Computed values

compound & system & theory & remark & formation energy at the most stable site (charge +2) [eV] & formation energy at the most stable site (charge 0) [eV] \\
\hline
an O vacancy in amorphous InGaZnO4 of low density (4.75 g/cm³) & 168-atom sample no. 3, Fermi level at the conduction band minimum, against ½O2 & HSE06 (relaxed in HSE06) & a learned potential made the glass; not checked against measurements & 2.69 & 2.29 \\